Calculated properties

PBEsol predicts that Mo3Ag (space group Pm-3n) has a V/N of 15.5 Å³/atom.

LDA gives Ga₃N₂Sb (space group I-4m2, tetragonal) a V/N of 15.8 Å³/atom.